monoclinic hafnium oxide, Cu-for-Hf substitution (Cu$_\text{Hf}$), total spin moment of 1 μB in the 0 charge state and 2 μB in the -1 charge state, with a metastable structure in the -1 charge state by r²SCAN (remark: the same atoms are lower as another defect; a lower electronic state was found; the host also self-traps holes; such energies were too low in their lab check) => vertical photoionization energy for hole emission from charge state 0 1.93 eV
IGZO (space group P2/m), Li–vacancy defect pair (Li$_\text{Zn}$–Va$_\text{O}$), cation-ordered cell, O site with 3 In + 1 Zn neighbours and average bond length 2.12 Å, M = 1 μB at charge 0, M = 0 μB at charge -1 by HISS (remark: one charge is never the lowest (negative U); such values missed their lab check) => vertical absorption energy for exciting an electron from the defect at charge -1 to the conduction band 1.66 eV, vertical emission energy for radiative capture of a hole by the defect in charge state -1 2.39 eV
α-alumina, Br-for-O substitution (Br$_\text{O}$), μ$_{tot}$(q = 0) = 1 μB, μ$_{tot}$(q = -1) = 0 μB by HSE06 (remark: one charge is never the lowest (negative U); such energies were too low in their lab check) => vertical absorption energy for exciting an electron from the defect at charge -1 to the conduction band 2.74 eV, vertical emission energy for radiative capture of a hole by the defect in charge state -1 5.37 eV
beta-silicon nitride (space group P6$_3$/m), Re-for-Si substitution (Re$_\text{Si}$), μ$_{tot}$(q = -5) = 2 μB, μ$_{tot}$(q = -6) = 1 μB by DD-r2SCAN (remark: an unsure charge correction; such values missed their lab check) => vertical absorption energy for exciting an electron from the defect at charge -6 to the conduction band 1.50 eV, vertical emission energy for radiative capture of a hole by the defect in charge state -6 5.45 eV
α-quartz silica (space group P3$_2$21), Na interstitial (Na$_\text{i}$), total spin moment of 1 μB in the 0 charge state and 0 μB in the -1 charge state, with a metastable structure in the -1 charge state by HISS (remark: one charge is never the lowest (negative U); such values missed their lab check) => vertical absorption energy for exciting an electron from the defect at charge -1 to the conduction band 5.29 eV, vertical emission energy for radiative capture of a hole by the defect in charge state -1 3.68 eV
HZO (space group Pc), vacant O site (Va$_\text{O}$), O site, 2 Hf + 2 Zr neighbours at a mean 2.19 Å, net moment 0 μB at charge 0 and 1 μB at charge -1, metastable form at charge 0 by HSE06 (remark: such energies were too low in their lab check) => vertical absorption energy for exciting an electron from the defect at charge -1 to the conduction band 1.38 eV
diamond (carbon), Hf substitutional (Hf$_\text{C}$), μ$_{tot}$(q = 0) = 0 μB, μ$_{tot}$(q = -1) = 1 μB by HISS (remark: such values missed their lab check) => vertical absorption energy for exciting an electron from the defect at charge -1 to the conduction band 0.52 eV, vertical emission energy for radiative capture of a hole by the defect in charge state -1 5.50 eV
monoclinic zirconia (space group P2$_1$/c), Si-for-Zr substitution (Si$_\text{Zr}$), total spin moment of 1 μB in the +1 charge state and 0 μB in the 0 charge state, with a metastable structure in the 0 charge state by r²SCAN (remark: it has rearranged away from the named sites; the host also self-traps holes; such energies were too low in their lab check) => vertical photoionization energy for hole emission from charge state +1 1.74 eV
hexagonal La2O3 (space group P-3m1), Al on La's site, net spin 0 μB at charge 0 and 1 μB at charge -1 by HSE06 (remark: depends on the cell's size; such energies were too low in their lab check) => vertical absorption energy for exciting an electron from the defect at charge -1 to the conduction band 1.48 eV
monoclinic gallium oxide, vacancy–H defect pair (Va$_\text{O}$–H$_\text{i}$), O site with 3 Ga ligands, mean bond length 1.91 Å, net spin moment 1 μB when the charge is +2 and 0 μB when it is +1, metastable geometry at charge +2 by HSE06 (remark: one charge is never the lowest (negative U); the pair isn't bound at some charges; the host also self-traps holes; such energies were too low in their lab check) => vertical photoionization energy for hole emission from charge state +2 1.48 eV
rutile (titanium dioxide), Ag-for-Ti substitution (Ag$_\text{Ti}$), μ$_{tot}$(q = +1) = 0 μB, μ$_{tot}$(q = 0) = 1 μB by HISS (remark: the same atoms are lower as another defect; depends on the cell's size; the host also self-traps holes; such values missed their lab check) => vertical photoionization energy for hole emission from charge state +1 1.99 eV
4H-silicon carbide, F-for-C substitution (F$_\text{C}$), hexagonal C site, spin moment 1 μB in charge state 0 and 0 μB in charge state -1, metastable in charge state 0 by DD-r2SCAN (remark: such values missed their lab check) => vertical absorption energy for exciting an electron from the defect at charge -1 to the conduction band 0.95 eV, vertical emission energy for radiative capture of a hole by the defect in charge state -1 2.55 eV
wurtzite ZnO (space group P63mc), vacancy of O next to interstitial H, net spin 0 μB at charge +3 and 1 μB at charge +2, in a metastable form at charge +3 by DD-r2SCAN (remark: one charge is never the lowest (negative U); the pair isn't bound at some charges; such values missed their lab check) => vertical absorption energy for exciting an electron from the defect at charge +2 to the conduction band 2.89 eV, vertical emission energy for radiative capture of a hole by the defect in charge state +2 0.46 eV
gallium nitride, Ru-for-Ga substitution (Ru$_\text{Ga}$), total spin moment of 1 μB in the 0 charge state and 2 μB in the -1 charge state, with a metastable structure in the -1 charge state by HSE06 (remark: such energies were too low in their lab check) => vertical absorption energy for exciting an electron from the defect at charge -1 to the conduction band 0.82 eV, vertical emission energy for radiative capture of a hole by the defect in charge state -1 2.39 eV